Calculations on tetragonal Ru$_2$YGeAs (#107) with LDA yield an electronic DOS in a window of about ±0.2 eV centered on the Fermi energy of 0.367 states/eV per atom.